First-principles data

Formula & Case & Method & Remark & Result \\
\hline
Ru(0001) surface covered by disordered RuO2 with 3.8 OH/nm² (Ru native-oxide model) & reaction O-H* + HfCp(OMe)3 → O-Hf(C5H5)(OMe)2* + MeOH (HfCp(OMe)3 = (cyclopentadienyl)trimethoxohafnium), supercell area of 1.57 nm² & r²SCAN+rVV10 & not checked against measurements; one patch of a glass that a learned potential made; the path is probably at a poor site & reaction energy (from the separated reactants to the separated products) -0.74 eV; reaction energy (from the separated reactants to the separated products, with the surface annealed) -1.23 eV \\
α-cristobalite SiO2(101) slab terminated with NH2 at 4.9 groups/nm² & reaction N-H* + MoOCl4 → N-MoCl4(OH)*, supercell area of 1.63 nm² & optB88-vdW//r²SCAN+rVV10 & not checked against measurements; includes a surface proton's move; other bonds change too; the slab has a lower form; the surface is metastable, as it has a lower form & reaction energy (from the separated reactants to the adsorbed products) 0.01 eV \\
bare TiN(100) & reaction [C2H6N]* + RuCpEt(CO)2 → [C2H6N]Ru(C5H5)Et(CO)* + CO (RuCpEt(CO)2 = dicarbonyl(cyclopentadienyl)(ethyl)ruthenium) at a full inhibitor layer of bis(dimethylamino)dimethylsilane (bound by SiMe2(NMe2)2 → SiC4H12N* + C2H6N*; 1.1 per nm²), 1.78 nm² cell & optB88-vdW//r²SCAN+rVV10 & not checked against measurements & reaction energy (from the separated reactants to the adsorbed products) -0.06 eV; reaction energy (from the separated reactants to the separated products) 0.84 eV \\
bare Ru(0001) & reaction Ru(tmm)(CO)3 → Ru(tmm)(CO)2* + CO* (Ru(tmm)(CO)3 = tricarbonyl(trimethylenemethane)ruthenium) at a full inhibitor layer of butylsilane (bound by SiH3(nBu) → SiC4H10* + H2; 6.3 per nm²), less one molecule per cell,, 1.57 nm² cell & r²SCAN+rVV10 & not checked against measurements; a spectator ligand has slipped on or left its metal; other bonds change too; the inhibitors move aside, over an unknown barrier; the reference layer relaxed to a lower form & reaction energy (from the separated reactants to the adsorbed products) 1.95 eV \\
amorphous HfO2 with 6.7 OH per nm² & reaction [C4H9S]* + HfCpCl3 → Cl* + [C4H9S]Hf(C5H5)Cl2 (HfCpCl3 = trichloro(cyclopentadienyl)hafnium) at a full inhibitor layer of butanethiol (bound by BuSH + OH* → C4H9S* + H2O; 3.3 per nm²), 1.19 nm² cell & HSE06-D3(BJ)//r²SCAN+rVV10 & not checked against measurements; one patch of a glass that a learned potential made & reaction energy (from the separated reactants to the separated products) 0.24 eV \\
clean c-TaN(100), distorted & reaction HfCp2Cl2 → Hf(C5H5)Cl2* + C5H5* (HfCp2Cl2 = dichlorobis(cyclopentadienyl)hafnium), supercell area of 1.54 nm² & RPBE//r²SCAN+rVV10 & not checked against measurements; a structure isn't fully relaxed; its electronic state is in doubt; the ideal slab's distortion is peculiar to this cell & reaction energy (from the separated reactants to the adsorbed products, with the surface annealed) -0.17 eV \\
W (110), bare & reaction HfCp(NMe2)3 → C11H22HfN3* + H* (by C-H scission; HfCp(NMe2)3 = (cyclopentadienyl)tris(dimethylamido)hafnium) at a full inhibitor layer of aniline (bound by aniline → C6H6N* + ½ H2; 2.7 per nm²), supercell area of 1.48 nm² & rev-vdW-DF2//r²SCAN+rVV10 & not checked against measurements; a product has no bond to the surface, and might desorb & reaction energy (from the separated reactants to the adsorbed products) 0.05 eV \\
clean amorphous Al2O3 & reaction RuCp2 → Ru(C5H5)* + C5H5* (RuCp2 = bis(cyclopentadienyl)ruthenium), supercell area of 1.11 nm² & rev-vdW-DF2//r²SCAN+rVV10 & not checked against measurements; one patch of a glass that a learned potential made & reaction energy (from the separated reactants to the adsorbed products) 0.57 eV \\
H-passivated Ge(100)-2×1 with each dimer atom bonded to one H & reaction Si2H6 → SiH2(SiH3)* + H*, supercell area of 1.28 nm² & HSE06-D3(BJ)//r²SCAN+rVV10 & not checked against measurements & reaction energy (from the separated reactants to the adsorbed products) -0.47 eV \\
amorphous WO3 with 4.1 OH per nm² (a model of tungsten's native oxide) & reaction O-H* + HfCl4 → O-HfCl3* + HCl at a full inhibitor layer of trimethoxy(propyl)silane (bound by Si(nPr)(OMe)3 + H* → SiC5H13O2* + CH4O; 2.0 per nm²), 1.46 nm² cell & ωB97M-V//r²SCAN+rVV10 & not checked against measurements; one patch of a glass that a learned potential made & reaction energy (from the separated reactants to the adsorbed products) -0.80 eV; reaction energy (from the separated reactants to the separated products) -0.54 eV \\
wurtzite CoO(0001) with 5.7 bridging OH per nm² (a model of native cobalt oxide) & reaction O-H* + Hf(NMe2)4 → O-Hf(NMe2)3* + HNMe2 (Hf(NMe2)4 = tetrakis(dimethylamido)hafnium) at a full inhibitor layer of (dimethylamino)trimethylsilane (bound by SiMe3(NMe2) + H* → SiC3H9* + C2H7N; 2.8 per nm²), supercell area of 1.40 nm² & optB88-vdW//r²SCAN+rVV10 & not checked against measurements; a product has no bond to the surface, and might desorb; a surface atom is drawn up, over an unknown barrier; this method nearly closes the oxide's gap & reaction energy (from the separated reactants to the adsorbed products) 0.29 eV; reaction energy (from the separated reactants to the separated products) 1.10 eV \\
bare TiC(100) & reaction [C4H9S]* + Ru(EtCp)2 → EtCp* + [C4H9S]Ru(EtCp) (Ru(EtCp)2 = bis(ethylcyclopentadienyl)ruthenium) at a full inhibitor layer of butanethiol (bound by BuSH → C4H9S* + H*; 2.5 per nm²), less one molecule per cell,, 1.21 nm² cell & rev-vdW-DF2//r²SCAN+rVV10 & not checked against measurements & reaction energy (from the separated reactants to the separated products) 2.10 eV \\
Si(100)-(2×1), with one H on each dimer atom, carrying the product of Si-H* + Ru(cymene)(chd) → Si-Ru(cymene)(chd·H)* & reaction Ru(cymene)(chd·H)* + H2 → RuH(cymene)* + chd·H2, supercell area of 1.18 nm² & rev-vdW-DF2//r²SCAN+rVV10 & not checked against measurements; the precursor's own reaction is doubtful & reaction energy (from the separated reactants to the separated products) -0.40 eV \\
β-Si3N4(0001) with 6.0 OH and 6.0 NH per nm², carrying the product of O-H* + Mo(MeCp)(CO)2(NO) → O-Mo(CO)2(NO)* + MeCpH & reaction Mo(CO)2(NO)* + H2 → Mo(CO)(NO)(H2)* + CO, supercell area of 1.50 nm² & HSE06-D3(BJ)//r²SCAN+rVV10 & not checked against measurements; the precursor's own reaction is doubtful; the slab has a lower form & reaction energy (from the separated reactants to the adsorbed products) 0.93 eV; reaction energy (from the separated reactants to the separated products) 1.13 eV; desorption energy of the gaseous product 0.20 eV \\
Mo native oxide, modeled as a-MoO3 with 4.1 OH/nm² & reaction [C2H5O]* + MoO2Cl2 → Cl* + [C2H5O]MoO2Cl at a full inhibitor layer of ethanol (bound by EtOH + OH* → C2H5O* + H2O; 3.4 per nm²), less one molecule per cell,, supercell area of 1.46 nm² & optB88-vdW//r²SCAN+rVV10 & not checked against measurements; one patch of a glass that a learned potential made & reaction energy (from the separated reactants to the separated products) 0.27 eV \\
bare Mo(110) & reaction MoCl5 → MoCl4* + Cl* at a full inhibitor layer of octylphosphonic acid (bound by OctPO3H2 → PC8H18O3* + ½ H2; 5.9 per nm²), less one molecule per cell,, 1.54 nm² cell & r²SCAN+rVV10 & not checked against measurements; a product has no bond to the surface, and might desorb; the reference layer relaxed to a lower form & reaction energy (from the separated reactants to the adsorbed products) -2.20 eV \\